When KLi₃Ni₄F₁₂ [No. 204] is calculated with r²SCAN+U, the mean Ni spin moment together with the spin it induces in its surroundings is 2 μB.

When nickel thiocyanate (Ni(SCN)₂) [No. 12] is calculated with r²SCAN+rVV10, the mean Ni spin moment together with the spin it induces in its surroundings is 2 μB.

We ran r2SCAN meta-GGA on BaRhV₂O₈ [No. 147] and found that its mean Rh spin moment together with the spin it induces in its surroundings is 1 μB.

When Bi₂RuO₆ [No. 12] is calculated with r2SCAN meta-GGA, the mean Ru spin moment together with the spin it induces in its surroundings is 1.15 μB.

We ran r2SCAN meta-GGA on BaCuCrS₃ [No. 63] and found that its mean Cr spin moment together with the spin it induces in its surroundings is 3 μB.

We ran r2SCAN meta-GGA on Ba₂RhHfO₆ [No. 225] and found that its mean Rh spin moment together with the spin it induces in its surroundings is 1 μB.

We ran r2SCAN meta-GGA on NiIrO4 [Cmmm] and found that its mean Ni spin moment together with the spin it induces in its surroundings is 1.68 μB and its mean Ir spin moment together with the spin it induces in its surroundings is 0.52 μB.

We ran r2SCAN meta-GGA on Cr₂Rh₃Zn [No. 47] (remark: With all its spins parallel, the crystal lies 78 meV per spin above this order in r2SCAN, which is far less than in the model. So its spins don't follow the model, and none of these values can be relied on) and found that its mean Cr spin moment together with the spin it induces in its surroundings is 2.55 μB.